Computed values

crystal; space group; case; theory; calculated band gap [eV]
CoCu2Ni3; Pmn21, orthorhombic; -; HSE03; 0.00
Ir3Si; -; film with its surfaces parallel to the (101) planes, about 11 Å thick, with platinum in place of the outermost iridium; HSE; 0.00